First-principles data

SrNiPdSi2 [I-4m2, no. 119] was studied in DFT-r2SCAN, where its permittivity at 633 nm (ε1) equals -2.6 and its permittivity at 633 nm (ε2) equals 7.8.